Relaxed structures from a DFT study of interstitial Si near the interface of HfO2/SiO2 on Si(001)

They can include metastable forms and reference structures, such as a clean host or a free molecule. Learned potentials proposed many of the starting structures, and made any amorphous part.

A periodic cell (H4Hf33O130Si123, charge +1, net moment 1 μB), relaxed in r2SCAN:
290
Lattice="10.8885 0 0 0 10.8885 0 1.0762 -0.3654 37.9438" pbc="T T T"
O 2.879 2.75 0.111
O 8.334 8.127 0.164
Si 4.06 3.872 0.271
Si 9.482 9.278 0.254
Si 1.622 1.75 0.403
Si 2.026 7.057 0.371
Si 4.118 9.399 0.394
Si 7.224 6.979 0.469
Si 7.538 1.81 0.557
Si 9.205 3.59 0.584
Si 0.259 8.156 1.529
Si 2.847 0.065 1.594
Si 5.695 2.791 1.633
Si 8.504 0.03 1.702
Si 3.052 5.474 1.711
Si 5.651 8.204 1.714
Si 0.124 2.779 1.834
Si 8.328 5.397 1.774
Si 4.287 1.393 2.957
Si 9.797 6.807 2.981
Si 1.545 9.547 2.979
Si 7.046 9.584 3.025
Si 6.943 4.119 3.136
Si 1.576 4.173 3.056
Si 4.362 6.821 3.112
Si 9.802 1.311 3.177
Si 8.413 8.179 4.349
Si 5.641 0.04 4.363
Si 8.361 2.722 4.42
Si 2.942 2.752 4.359
Si 0.225 5.505 4.424
Si 2.925 8.205 4.366
Si 0.27 -0.038 4.475
Si 5.661 5.48 4.515
Si 4.292 9.56 5.745
Si 1.616 1.387 5.771
Si 6.989 1.38 5.761
Si 4.262 4.097 5.784
Si 9.74 4.108 5.757
Si 1.576 6.866 5.763
Si 7.067 6.852 5.787
Si 9.742 9.513 5.775
Si 2.957 0.033 7.144
Si 8.367 0.013 7.09
Si 0.218 2.743 7.111
Si 5.642 2.742 7.123
Si 2.915 5.489 7.112
Si 8.399 5.465 7.148
Si 0.211 8.178 7.147
Si 5.666 8.206 7.116
Si 4.313 1.395 8.512
Si 9.718 1.376 8.455
Si 1.565 4.132 8.467
Si 7.001 4.099 8.482
Si 4.291 6.83 8.472
Si 9.749 6.825 8.52
Si 1.57 9.55 8.488
Si 7.027 9.567 8.479
Si 11.058 0.007 9.819
Si 8.349 2.718 9.833
Si 2.947 2.802 9.822
Si 5.636 5.46 9.839
Si 2.947 8.198 9.844
Si 5.689 0.034 9.854
Si 11.104 5.457 9.864
Si 8.366 8.201 9.85
Si 1.554 1.412 11.078
Si 9.694 4.091 11.172
Si 1.585 6.832 11.206
Si 6.977 6.841 11.181
Si 4.342 9.554 11.194
Si 9.701 9.561 11.244
Si 7.018 1.376 11.266
Si 4.301 4.125 11.258
Si 2.962 0.118 12.403
Si 11.061 2.688 12.459
Si 8.33 5.478 12.507
Si 11.099 8.189 12.549
Si 5.659 2.744 12.634
Si 2.955 5.528 12.611
Si 5.665 8.18 12.614
Si 8.321 -0.016 12.674
Si 1.655 9.619 13.721
Si 1.521 4.082 13.763
Si 4.266 1.355 13.947
Si 9.754 1.351 13.934
Si 9.698 6.824 13.871
Si 7.004 4.158 13.961
Si 4.258 6.911 14.062
Si 6.978 9.501 14.11
Si 0.538 0.199 15.132
Si 2.606 2.543 15.118
Si 10.88 5.225 15.077
Si 8.677 3.019 15.159
Si 3.286 8.79 15.179
Si 5.089 10.421 15.217
Si 5.861 5.741 15.325
Si 8.199 7.855 15.373
O 1.546 1.396 15.59
O 9.787 4.123 15.693
O 7.038 6.779 15.799
H 0.705 5.897 16.189
O 8.007 2.3 16.479
O 2.971 3.257 16.54
H 5.368 -0.071 16.631
O 11.205 10.29 16.556
O 5.195 5.228 16.733
O 2.508 8.668 16.654
O 8.955 8.175 16.806
Si 1.321 9.404 17.484
Si 7.788 2.711 18.014
Si 2.43 3.442 18.049
O 0.945 4.148 18.073
O 9.865 6.044 18.14
Si 9.76 7.658 18.111
O 6.311 3.352 18.206
Si 5.239 4.576 18.197
O 11.236 8.308 18.171
O 9.081 3.581 18.465
O 2.04 10.298 18.637
O 3.721 4.232 18.703
Si 10.366 4.587 18.676
O 2.289 2.034 18.82
O 7.683 1.348 18.9
O 5.904 5.586 19.301
O 8.892 8.225 19.421
Si 1.947 0.687 19.622
O 6.367 10.071 19.936
O 11.27 0.739 20.113
Si 7.285 0.489 20.169
O 10.581 4.624 20.267
O 8.865 -0.199 20.563
Si 8.949 9.003 20.817
O 2.872 0.562 20.936
Si 6.243 5.355 20.858
Si 10.114 0.88 21.185
Si 11.043 7.112 21.186
O 7.766 5.031 21.345
O 9.535 2.335 21.369
O 3.806 8.245 21.407
Hf 5.665 8.857 21.355
O 6.937 1.235 21.526
O 5.244 4.211 21.461
O 10.402 8.835 21.522
O 6.074 6.808 21.57
O 3.131 5.725 21.734
Hf 9.622 4.258 21.892
O 7.777 8.631 21.871
O 2.855 3.089 22.275
Si 3.851 4.358 22.255
O 1.401 7.569 22.331
O 9.838 6.519 22.358
Si 3.001 7.218 22.351
O 10.394 0.261 22.646
O 5.142 10.322 22.647
Hf 3.118 0.944 22.858
O 11.217 4.454 23.115
Hf 7.685 6.64 23.117
O 2.345 9.971 23.311
Hf 11.428 9.343 23.367
Hf 6.598 0.94 23.485
O 4.879 1.966 23.611
O 1.422 1.696 23.724
O 6.493 5.108 23.801
O 8.469 2.066 23.948
O 3.853 4.61 23.895
O 8.843 4.817 23.934
O 3.473 7.322 23.939
O 5.997 7.693 24.043
Hf 1.855 3.734 24.196
Hf 10.383 1.482 24.502
Hf 4.736 9.286 24.483
Hf 10.442 5.998 24.599
O 8.7 7.389 24.696
O 11.425 7.852 24.745
O 6.612 10.211 24.681
Hf 7.485 3.667 25.013
Hf 5.078 5.982 24.961
O 10.759 10.462 24.951
O 3.789 0.281 25.08
O 1.441 5.507 25.24
O 11.077 3.134 25.432
O 6.612 1.709 25.49
Hf 4.584 2.225 25.731
O 2.736 2.94 25.908
O 5.599 4.038 25.918
Hf 2.126 7.274 26.057
O 3.64 8.678 26.099
O 6.72 6.259 26.329
O 3.757 6.005 26.486
O 9.876 6.016 26.532
O 8.584 9.685 26.484
Hf 8.336 7.556 26.715
Hf 6.77 10.611 26.696
O 9.879 1.343 26.805
O 1.482 0.714 26.913
O 8.043 3.75 26.882
O 1.333 9.081 26.968
Hf 10.469 10.202 26.96
Hf 3.063 10.434 26.973
Hf 1.057 2.655 27.274
O 4.732 0.956 27.362
O 6.536 8.768 27.535
Hf 6.579 4.921 27.905
O 10.055 8.044 27.927
O 7.306 1.085 28.139
O 1.913 6.802 28.082
O 10.43 3.852 28.177
Hf 8.907 2.411 28.309
O 2.348 3.76 28.334
O 4.976 3.696 28.465
Hf 3.467 5.453 28.501
O 8.131 6.163 28.506
Hf 10.054 5.819 28.676
O 5.293 6.39 28.843
O 2.836 9.687 28.922
Hf 0.908 8.486 29.038
O 10.651 10.349 28.968
Hf 5.659 1.864 29.185
O 0.993 1.866 29.36
O 7.387 3.427 29.353
Hf 5.842 8.336 29.386
O 5.482 10.486 29.64
O 3.796 1.499 29.899
O 11.059 6.932 30.089
O 9.333 1.849 30.215
Hf 2.436 2.965 30.24
O 2.951 5.105 30.377
O 7.458 8.189 30.357
Hf 3.7 10.364 30.557
Hf 10.962 0.505 30.654
O 9.615 4.64 30.703
O 4.487 8.476 30.897
O 0.962 9.349 30.927
O 5.909 2.518 31.211
Hf 7.998 3.244 31.364
O 2.016 0.861 31.613
O 1.115 3.667 31.669
Si 10.633 4.493 31.941
Si 7.763 8.394 31.933
O 7.121 4.925 32.031
O 3.57 3.381 32.071
O 9.219 7.833 32.217
Hf 11.205 7.858 32.178
O 9.927 0.116 32.312
O 2.453 7.21 32.252
O 7.516 9.947 32.287
Si 4.908 2.601 32.504
Hf 2.576 5.185 32.477
O 7.85 1.706 32.587
O 11.293 5.805 32.602
O 6.547 7.579 32.74
O 3.28 9.837 32.704
Si 8.434 0.249 32.923
O 4.335 1.109 32.856
O 4.772 5.931 32.931
Si 2.819 0.476 33.006
O 9.793 3.592 33.036
Hf 4.115 7.943 32.971
Si 6.427 5.921 33.069
O 5.501 3.319 33.838
O 11.235 8.732 33.938
O 1.983 0.774 34.313
O 2.474 5.204 34.425
O 8.257 0.069 34.536
O 7.237 5.817 34.476
Si 10.014 3.434 34.707
O 3.46 7.609 34.813
O 11.541 2.879 35.031
O 8.812 2.508 35.22
O 9.294 7.464 35.222
O 3.52 2.556 35.296
O 9.68 4.912 35.253
Si 1.992 1.966 35.431
Si 5.146 2.814 35.372
Si 10.783 8.146 35.37
O 6.22 1.579 35.522
Si 8.525 6.055 35.457
Si 2.476 6.456 35.451
Si 7.831 1.25 35.557
O 11.858 6.989 35.719
O 5.464 3.827 36.607
O 10.831 9.233 36.599
O 1.89 1.285 36.892
O 2.893 5.885 36.91
O 7.894 5.992 36.949
O 8.191 0.792 37.049
H 5.838 9.603 37.123
H 10.759 3.636 37.19
O 4.107 7.9 37.863

A periodic cell (H4Hf33O130Si123, charge -1, net moment 1 μB), relaxed in r2SCAN:
290
Lattice="10.8885 0 0 0 10.8885 0 1.0762 -0.3654 37.9438" pbc="T T T"
O 2.85 2.741 0.136
O 8.308 8.123 0.19
Si 4.035 3.86 0.288
Si 9.462 9.268 0.272
Si 1.596 1.737 0.424
Si 2.004 7.048 0.384
Si 4.095 9.393 0.422
Si 7.2 6.974 0.499
Si 7.509 1.8 0.581
Si 9.176 3.58 0.611
Si 0.236 8.145 1.546
Si 2.821 0.057 1.618
Si 8.482 0.021 1.721
Si 5.668 2.784 1.655
Si 3.028 5.466 1.726
Si 5.625 8.197 1.74
Si 8.302 5.388 1.8
Si 0.098 2.767 1.854
Si 4.26 1.387 2.98
Si 9.773 6.8 3.002
Si 1.516 9.538 2.999
Si 7.022 9.578 3.047
Si 1.55 4.166 3.072
Si 4.332 6.814 3.133
Si 9.774 1.303 3.199
Si 6.912 4.112 3.161
Si 5.614 0.033 4.38
Si 2.913 2.746 4.375
Si 8.332 2.713 4.434
Si 0.199 5.496 4.439
Si 2.895 8.198 4.381
Si 8.388 8.172 4.366
Si 5.628 5.475 4.534
Si 0.243 10.842 4.493
Si 1.588 1.382 5.786
Si 6.961 1.374 5.777
Si 4.229 4.09 5.801
Si 9.71 4.1 5.77
Si 7.038 6.846 5.802
Si 1.548 6.858 5.778
Si 9.714 9.506 5.792
Si 4.262 9.553 5.759
Si 8.337 0.006 7.1
Si 5.612 2.737 7.127
Si 11.076 2.737 7.119
Si 2.884 5.482 7.123
Si 5.635 8.2 7.125
Si 2.928 0.027 7.15
Si 8.368 5.458 7.152
Si 11.068 8.168 7.153
Si 4.284 1.391 8.514
Si 9.686 1.373 8.461
Si 1.529 4.129 8.478
Si 6.969 4.094 8.486
Si 4.262 6.823 8.479
Si 9.711 6.821 8.525
Si 1.54 9.542 8.488
Si 6.996 9.559 8.488
Si 5.658 0.031 9.849
Si 11.022 -0.006 9.807
Si 8.316 2.718 9.828
Si 2.919 2.799 9.812
Si 5.611 5.456 9.839
Si 2.917 8.192 9.834
Si 11.06 5.454 9.864
Si 8.331 8.19 9.853
Si 1.524 1.4 11.051
Si 9.644 4.096 11.174
Si 1.545 6.836 11.193
Si 6.948 6.83 11.195
Si 4.313 9.544 11.179
Si 9.664 9.554 11.24
Si 6.989 1.373 11.259
Si 4.276 4.118 11.251
Si 2.927 0.104 12.367
Si 11.024 2.675 12.404
Si 8.289 5.469 12.534
Si 11.064 8.191 12.543
Si 5.634 2.739 12.622
Si 2.918 5.529 12.574
Si 5.626 8.183 12.6
Si 8.288 -0.023 12.662
Si 1.487 4.062 13.694
Si 1.616 9.634 13.709
Si 4.233 1.333 13.902
Si 9.73 1.357 13.892
Si 9.679 6.825 13.884
Si 6.952 4.142 13.994
Si 4.19 6.93 14.026
Si 6.94 9.499 14.105
Si 2.59 2.543 15.044
Si 10.881 5.202 15.038
Si 0.508 0.23 15.11
Si 8.668 3.003 15.145
Si 3.224 8.797 15.175
Si 5.04 10.414 15.202
Si 5.771 5.764 15.294
Si 8.155 7.849 15.369
O 1.525 1.421 15.582
O 9.79 4.106 15.664
O 6.986 6.769 15.716
H 0.775 5.834 16.126
O 3.028 3.319 16.412
O 8.086 2.239 16.474
O 11.139 10.317 16.53
H 5.323 -0.051 16.605
O 2.417 8.678 16.645
O 5.071 5.422 16.736
O 8.812 8.097 16.871
Si 1.214 9.403 17.467
Si 7.798 2.727 17.983
Si 2.547 3.379 17.952
O 6.444 3.606 17.961
O 9.97 5.908 17.961
O 1.022 3.985 18.063
Si 9.688 7.499 18.085
O 11.099 8.298 18.117
Si 5.263 4.693 18.155
O 9.186 3.441 18.491
O 2.586 1.896 18.582
O 3.779 4.207 18.65
Si 10.448 4.487 18.618
O 1.886 10.236 18.693
O 7.364 1.467 18.882
O 5.867 5.639 19.334
Si 2.064 0.725 19.547
O 8.93 7.743 19.539
O 6.574 10.053 19.989
O 0.589 1.173 20.055
Si 7.482 0.51 20.16
O 10.672 4.735 20.196
O 9.089 0.203 20.254
Si 1.079 7.624 20.615
O 3.01 0.535 20.839
Si 6.39 5.259 20.822
O 7.827 4.562 21.033
Si 10.26 0.961 21.056
Si 9.166 7.947 21.123
O 10.663 8.629 21.287
O 5.337 4.189 21.475
O 4.159 8.178 21.467
Hf 5.989 8.892 21.45
O 7.121 1.196 21.569
O 6.462 6.722 21.567
O 3.291 5.74 21.727
Hf 9.682 4.415 21.819
O 9.987 2.374 21.866
O 9.325 6.574 22.012
O 8.015 8.687 22.004
O 2.899 3.13 22.173
Si 3.947 4.342 22.245
O 1.71 7.692 22.177
O 10.569 0.074 22.384
Si 3.274 7.214 22.386
O 5.272 10.329 22.692
Hf 3.207 0.959 22.767
O 11.28 4.796 23.083
Hf 11.508 9.333 23.306
O 2.372 10.032 23.254
Hf 7.653 6.646 23.378
Hf 6.637 0.968 23.476
O 1.501 1.756 23.543
O 4.903 1.999 23.542
O 6.485 5.05 23.837
O 3.879 4.567 23.897
O 8.874 4.882 23.941
Hf 10.404 1.54 23.989
O 8.412 2.089 23.981
O 3.555 7.235 23.99
Hf 1.843 3.787 24.094
O 6.042 7.691 24.128
O 11.511 7.798 24.638
Hf 4.884 9.387 24.629
O 6.789 10.249 24.699
Hf 10.467 5.979 24.758
O 8.846 7.444 24.79
O 10.735 10.612 24.796
O 3.809 0.33 25.036
Hf 5.067 5.956 25.015
Hf 7.489 3.649 25.064
O 11.016 3.068 25.222
O 1.452 5.457 25.371
O 6.56 1.743 25.511
Hf 4.532 2.269 25.669
O 2.67 2.989 25.816
O 5.585 4.054 25.979
Hf 2.136 7.286 26.082
O 3.597 8.697 26.056
O 6.78 6.262 26.322
O 3.773 6.028 26.527
O 9.908 5.976 26.637
O 8.72 9.72 26.554
Hf 6.822 10.625 26.711
Hf 8.4 7.61 26.826
O 1.572 0.755 26.899
O 8.035 3.764 26.93
O 1.268 9.079 26.937
Hf 10.58 10.419 26.874
O 9.993 1.465 27.024
Hf 3.191 10.454 26.982
Hf 0.995 2.678 27.155
O 4.63 1.168 27.39
O 6.723 8.74 27.6
Hf 6.573 4.964 27.936
O 1.926 6.834 28.102
O 10.018 7.895 28.106
O 7.284 1.147 28.172
O 10.443 3.882 28.221
O 2.321 3.733 28.308
Hf 8.906 2.47 28.387
Hf 3.444 5.439 28.524
O 4.95 3.79 28.555
O 8.1 6.15 28.584
Hf 10.033 5.821 28.798
O 5.258 6.442 28.841
O 2.801 9.688 28.914
O 10.638 10.318 28.928
Hf 0.872 8.488 29.025
Hf 5.615 1.925 29.151
O 0.956 1.847 29.378
O 7.346 3.471 29.408
Hf 5.847 8.358 29.376
O 5.423 10.467 29.544
O 3.787 1.502 29.955
Hf 2.387 2.947 30.217
O 11.125 6.908 30.175
O 9.301 1.865 30.287
O 2.897 5.103 30.387
O 7.426 8.186 30.407
Hf 3.668 10.356 30.539
Hf 10.931 0.481 30.629
O 9.584 4.651 30.761
O 4.502 8.503 30.931
O 0.934 9.352 30.93
O 5.89 2.506 31.24
Hf 7.953 3.231 31.402
O 1.976 0.847 31.623
O 1.089 3.667 31.683
Si 10.614 4.487 31.987
Si 7.744 8.393 31.973
O 3.54 3.38 32.076
O 7.11 4.926 32.079
O 9.205 7.834 32.244
Hf 11.197 7.85 32.174
O 9.907 0.103 32.319
O 2.439 7.204 32.264
O 7.491 9.945 32.331
Si 4.869 2.593 32.512
Hf 2.549 5.175 32.477
O 7.825 1.702 32.649
O 11.273 5.794 32.659
O 3.244 9.83 32.717
O 6.536 7.581 32.795
Si 8.427 0.245 32.948
O 4.293 1.111 32.891
O 4.757 5.932 32.949
Si 2.78 0.467 33.008
Hf 4.098 7.946 32.971
O 9.781 3.581 33.084
Si 6.407 5.923 33.105
O 5.463 3.311 33.854
O 11.223 8.72 33.956
O 1.951 0.768 34.324
O 2.47 5.196 34.437
O 7.211 5.809 34.519
O 8.268 0.059 34.569
Si 9.997 3.428 34.745
O 3.446 7.611 34.829
O 11.523 2.872 35.077
O 3.499 2.536 35.33
O 8.799 2.503 35.271
O 9.658 4.903 35.3
O 9.279 7.453 35.253
Si 5.124 2.798 35.383
Si 10.773 8.133 35.382
O 6.205 1.568 35.533
Si 1.971 1.947 35.451
Si 8.504 6.048 35.488
Si 2.467 6.452 35.456
Si 7.817 1.239 35.578
O 11.846 6.977 35.742
O 5.443 3.807 36.625
O 10.814 9.218 36.618
O 1.87 1.26 36.913
O 2.884 5.882 36.92
O 7.87 5.988 36.981
O 8.155 0.779 37.077
H 10.733 3.632 37.222
H 5.816 9.599 37.151
O 4.084 7.896 37.886

A periodic cell (H4Hf33O130Si123), relaxed in r2SCAN:
290
Lattice="10.8885 0 0 0 10.8885 0 1.0762 -0.3654 37.9438" pbc="T T T"
O 2.86 2.738 0.139
O 8.318 8.12 0.198
Si 4.043 3.858 0.277
Si 9.47 9.268 0.266
Si 1.602 1.736 0.412
Si 2.011 7.046 0.373
Si 4.105 9.391 0.409
Si 7.206 6.972 0.49
Si 7.518 1.798 0.568
Si 9.186 3.579 0.599
Si 0.246 8.143 1.538
Si 2.83 0.054 1.607
Si 5.678 2.781 1.645
Si 8.489 0.02 1.713
Si 3.036 5.463 1.716
Si 5.634 8.196 1.732
Si 0.105 2.765 1.845
Si 8.311 5.386 1.79
Si 4.271 1.381 2.968
Si 9.783 6.795 2.991
Si 1.529 9.533 2.989
Si 7.032 9.575 3.038
Si 6.925 4.107 3.15
Si 1.561 4.161 3.062
Si 4.343 6.809 3.122
Si 9.785 1.299 3.189
Si 5.625 0.028 4.375
Si 2.924 2.739 4.368
Si 8.344 2.709 4.431
Si 0.21 5.49 4.433
Si 2.908 8.192 4.377
Si 8.399 8.167 4.36
Si 5.642 5.469 4.526
Si 0.254 10.837 4.485
Si 1.6 1.374 5.78
Si 6.973 1.368 5.771
Si 4.243 4.085 5.792
Si 9.724 4.094 5.766
Si 1.56 6.85 5.772
Si 7.051 6.839 5.796
Si 4.277 9.546 5.754
Si 9.727 9.501 5.786
Si 8.35 0 7.101
Si 0.201 2.728 7.121
Si 5.624 2.731 7.129
Si 2.898 5.474 7.123
Si 5.65 8.192 7.127
Si 2.94 0.019 7.152
Si 8.381 5.45 7.155
Si 11.083 8.161 7.155
Si 4.299 1.383 8.516
Si 9.702 1.361 8.466
Si 1.545 4.118 8.477
Si 6.983 4.085 8.49
Si 4.277 6.813 8.481
Si 9.73 6.81 8.527
Si 1.556 9.531 8.493
Si 7.011 9.553 8.489
Si 11.039 -0.019 9.824
Si 8.329 2.704 9.842
Si 2.93 2.786 9.824
Si 5.674 0.024 9.859
Si 5.625 5.447 9.85
Si 11.082 5.443 9.875
Si 2.933 8.18 9.852
Si 8.35 8.185 9.86
Si 1.539 1.386 11.071
Si 9.666 4.082 11.183
Si 1.564 6.82 11.212
Si 6.963 6.831 11.198
Si 4.331 9.541 11.194
Si 7.006 1.357 11.277
Si 4.284 4.109 11.259
Si 9.685 9.537 11.258
Si 2.942 0.09 12.401
Si 11.035 2.657 12.436
Si 8.313 5.474 12.536
Si 5.64 2.728 12.633
Si 2.935 5.513 12.607
Si 5.657 8.183 12.625
Si 11.087 8.172 12.572
Si 8.306 -0.043 12.689
Si 1.499 4.041 13.724
Si 1.639 9.61 13.744
Si 4.256 1.318 13.931
Si 9.751 1.324 13.928
Si 9.699 6.808 13.911
Si 6.968 4.148 13.968
Si 4.225 6.925 14.043
Si 6.979 9.479 14.152
Si 2.595 2.512 15.074
Si 8.64 2.976 15.132
Si 10.876 5.167 15.069
Si 0.524 0.18 15.168
Si 3.259 8.784 15.215
Si 5.076 10.406 15.237
Si 5.815 5.762 15.301
Si 8.212 7.829 15.446
O 1.54 1.381 15.613
O 9.766 4.071 15.66
O 7.027 6.753 15.77
H 0.742 5.797 16.175
O 7.94 2.211 16.399
O 3.013 3.313 16.426
H 5.345 -0.056 16.64
O 11.171 10.243 16.57
O 5.076 5.372 16.701
O 2.481 8.669 16.687
O 8.912 8.069 16.92
Si 1.267 9.359 17.535
Si 7.702 2.671 17.93
Si 2.502 3.385 17.96
O 6.311 3.495 18
O 0.962 3.945 18.038
Si 5.205 4.666 18.138
O 9.971 5.893 18.064
Si 9.772 7.499 18.182
O 11.222 8.215 18.197
O 9.081 3.432 18.328
O 2.605 1.917 18.607
O 3.7 4.274 18.643
Si 10.368 4.404 18.586
O 1.926 10.262 18.706
O 7.407 1.392 18.849
O 5.841 5.639 19.277
Si 2.038 0.751 19.556
O 8.983 7.829 19.587
O 11.426 1.23 19.976
O 6.591 10.056 20.018
Si 7.484 0.523 20.193
O 10.486 4.398 20.185
O 9.077 0.221 20.404
Si 6.306 5.268 20.781
O 2.931 0.582 20.885
O 7.704 4.486 20.983
Si 10.312 0.988 21.087
Si 9.193 7.983 21.187
O 5.22 4.228 21.419
Si 1.183 6.102 21.413
Hf 5.958 8.883 21.436
O 4.099 8.206 21.462
O 7.045 1.266 21.552
O 6.352 6.69 21.565
O 10.498 8.745 21.61
Hf 9.481 4.354 21.815
O 3.146 5.79 21.802
O 9.223 6.505 21.937
O 9.989 2.371 21.952
O 7.906 8.591 22.054
O 2.794 3.203 22.186
Si 3.889 4.357 22.263
O 1.642 7.529 22.335
O 10.814 0.189 22.398
Si 3.246 7.34 22.472
O 5.264 10.323 22.691
Hf 3.175 0.877 22.822
O 11.446 5.084 22.754
Hf 11.504 9.27 23.264
O 2.46 9.918 23.266
Hf 7.638 6.692 23.354
Hf 6.601 0.973 23.464
O 4.856 2.001 23.535
O 1.559 1.754 23.677
O 3.897 4.601 23.894
O 8.957 4.833 23.897
O 6.536 5.057 23.854
Hf 10.415 1.526 24.003
O 8.405 2.061 23.989
O 3.612 7.29 24.048
Hf 1.858 3.793 24.108
O 6.055 7.701 24.159
Hf 4.857 9.381 24.636
O 11.453 7.814 24.722
O 6.758 10.263 24.709
Hf 10.44 5.989 24.811
O 8.819 7.406 24.81
O 10.689 10.585 24.776
Hf 5.101 5.964 25.049
O 3.798 0.341 25.057
O 10.988 3.215 25.122
Hf 7.503 3.63 25.069
O 1.463 5.493 25.292
O 6.54 1.762 25.495
Hf 4.526 2.28 25.668
O 2.67 3.055 25.813
O 5.594 4.059 25.983
Hf 2.129 7.316 26.087
O 3.592 8.712 26.102
O 6.765 6.28 26.36
O 3.76 6.028 26.523
O 8.712 9.726 26.565
O 9.909 5.974 26.664
Hf 6.808 10.628 26.712
Hf 10.577 10.445 26.843
O 1.567 0.8 26.871
O 9.998 1.515 26.943
O 8.041 3.777 26.929
Hf 8.385 7.628 26.852
O 1.267 9.118 26.953
Hf 3.181 10.477 26.998
Hf 0.992 2.718 27.147
O 4.632 1.19 27.389
O 6.712 8.747 27.602
Hf 6.574 4.971 27.955
O 1.917 6.854 28.098
O 10.007 7.899 28.12
O 7.29 1.161 28.155
O 10.442 3.895 28.217
O 2.318 3.75 28.298
Hf 8.91 2.469 28.374
Hf 3.441 5.461 28.522
O 4.948 3.806 28.565
O 8.097 6.162 28.601
Hf 10.028 5.831 28.828
O 5.252 6.454 28.851
O 2.786 9.72 28.933
O 10.621 10.35 28.907
Hf 0.856 8.515 29.023
Hf 5.619 1.936 29.149
O 0.952 1.866 29.355
O 7.358 3.474 29.399
Hf 5.843 8.369 29.383
O 5.428 10.486 29.537
O 3.788 1.522 29.947
Hf 2.384 2.961 30.21
O 11.131 6.922 30.18
O 9.299 1.878 30.277
O 2.881 5.113 30.38
O 7.427 8.198 30.406
Hf 3.678 10.381 30.544
Hf 10.926 0.496 30.617
O 9.588 4.663 30.762
O 4.505 8.525 30.934
O 0.9 9.37 30.926
O 5.895 2.513 31.233
Hf 7.955 3.239 31.4
O 1.973 0.861 31.609
O 1.089 3.67 31.683
Si 10.618 4.494 31.99
Si 7.744 8.403 31.973
O 3.544 3.393 32.065
O 7.107 4.935 32.072
O 9.203 7.839 32.247
Hf 11.193 7.86 32.172
O 9.908 0.121 32.31
O 2.439 7.216 32.26
O 7.493 9.956 32.328
Si 4.869 2.601 32.501
Hf 2.552 5.186 32.472
O 7.826 1.714 32.648
O 11.276 5.802 32.66
O 3.23 9.84 32.713
O 6.534 7.592 32.793
Si 8.43 0.255 32.942
O 4.288 1.117 32.872
O 4.754 5.944 32.943
Si 2.771 0.479 32.998
Hf 4.094 7.959 32.971
O 9.779 3.588 33.082
Si 6.405 5.934 33.097
O 5.464 3.313 33.846
O 11.225 8.728 33.956
O 1.945 0.783 34.315
O 2.47 5.2 34.434
O 7.212 5.816 34.512
O 8.275 0.066 34.563
Si 9.997 3.436 34.742
O 3.445 7.617 34.829
O 11.523 2.884 35.078
O 3.501 2.54 35.329
O 8.801 2.511 35.275
O 9.659 4.911 35.298
O 9.279 7.461 35.255
Si 1.971 1.958 35.443
Si 5.127 2.8 35.373
Si 2.467 6.455 35.45
Si 10.775 8.137 35.378
O 6.208 1.571 35.529
Si 8.504 6.055 35.48
Si 7.82 1.243 35.57
O 11.847 6.982 35.745
O 5.447 3.808 36.618
O 10.817 9.223 36.617
O 1.873 1.265 36.906
O 2.886 5.88 36.914
O 7.87 5.993 36.975
O 8.158 0.777 37.07
H 5.829 9.596 37.141
H 10.751 3.635 37.215
O 4.095 7.893 37.884
